Calculated properties

Compound	Symmetry	System	Method	Remark	Result
Ti-Mn-Ir-Ni compound TiMnIrNi	#47	-	r²SCAN-L	not the ground state	near-Fermi-level density of states (DOS, window half-width ≈ 0.2 eV) 0.560 states/eV per atom; average Fermi velocity 3.599 10⁵ m/s; DOS spin polarization near E_F -66.24 %; largest local magnetic moment (spin contribution) 3.396 Bohr magnetons
Nb4V2C3 (niobium vanadium carbide)	#157	-	hybrid DFT (HSE06)	-	near-Fermi-level density of states (DOS, window half-width ≈ 0.2 eV) 0.263 states/eV per atom; VRH shear modulus G 95.94 GPa; VRH Young's modulus 254.6 GPa; C11 435.3 GPa; C12 182.1 GPa; C13 130.1 GPa
La-Rh compound La2Rh	#166	under biaxial strain of -0.8% in the (0001) plane	optB88-vdW	-	near-Fermi-level density of states (DOS, window half-width ≈ 0.2 eV) 1.081 states/eV per atom; average Fermi velocity 3.466 10⁵ m/s; E(ε) − E(0) 0.396 meV/atom; mean in-plane stress (negative in compression) -0.318 GPa
Zr4CN	#119	same cell size and shape as Ti4CN	hybrid DFT (HSE06)	-	near-Fermi-level density of states (DOS, window half-width ≈ 0.2 eV) 0.344 states/eV per atom
VPdAl2	P4/mmm	-	DFT (PBEsol)	-	near-Fermi-level density of states (DOS, window half-width ≈ 0.2 eV) 0.700 states/eV per atom; average Fermi velocity 3.201 10⁵ m/s; VRH shear modulus G 68.74 GPa; VRH Young's modulus 180.3 GPa; C11 244.0 GPa; C12 99.00 GPa
Zr2Mo2CN3	Cmmm	-	DFT (PBEsol)	-	near-Fermi-level density of states (DOS, window half-width ≈ 0.2 eV) 0.497 states/eV per atom
Sc-Ag-Al compound Sc4AgAl3	#47	-	TPSS	-	near-Fermi-level density of states (DOS, window half-width ≈ 0.2 eV) 0.690 states/eV per atom
WNi4	I4/mmm	-	PBEsol+SOC	-	near-Fermi-level density of states (DOS, window half-width ≈ 0.2 eV) 1.569 states/eV per atom; largest local magnetic moment (spin contribution) 0.437 Bohr magnetons; largest orbital moment magnitude on any atom 0.044 Bohr magnetons